Computed values

Within r2SCAN + T-matrix and Boltzmann transport, Al_C in 3C-silicon carbide in F4̄3m, No. 216 (charge state +3, 2 unpaired electrons, off-site Al resembling a vacancy-interstitial pair, free-carrier scattering neglected, defect concentration 1 × 10²⁰ cm⁻³) (remark: this method missed its lab check on dopants that give free carriers; the defect's scattering is probably a little low; leaves out scattering by the defect's spin or reorientation; may not be converged in the phonon mesh) is found to have a κ_ph at 300 K for a 20 nm phonon-boundary scattering length of 25.0 W/(m·K), a κ_ph at 300 K for a 100 nm phonon-boundary scattering length of 47.0 W/(m·K) and a κ_ph at 300 K for a 1000 nm phonon-boundary scattering length of 73.4 W/(m·K).